{"formula": "AgAu4V", "sg": "#47", "xc": "r2SCAN meta-GGA", "mean Bader effective charge QB of V [e]": 1.23, "mean Bader effective charge QB of Ag [e]": 0.25, "mean Bader effective charge QB of Au [e]": -0.37}
{"formula": "Cl7K3Ti", "sg": "#8", "xc": "r²SCAN+rVV10", "mean Bader effective charge QB of K [e]": 0.88, "mean Bader effective charge QB of Ti [e]": 2.12, "mean Bader effective charge QB of Cl [e]": -0.68}
{"formula": "Cs4F12Pb3Sr", "sg": "#229", "xc": "r2SCAN meta-GGA", "mean Bader effective charge QB of Cs [e]": 0.92, "mean Bader effective charge QB of Sr [e]": 1.69, "mean Bader effective charge QB of Pb [e]": 1.58, "mean Bader effective charge QB of F [e]": -0.84}
{"formula": "Ca3Cu4Ga2", "sg": "#12", "xc": "r2SCAN meta-GGA", "mean Bader effective charge QB of Ca [e]": 1.35, "mean Bader effective charge QB of Cu [e]": -0.70, "mean Bader effective charge QB of Ga [e]": -0.63}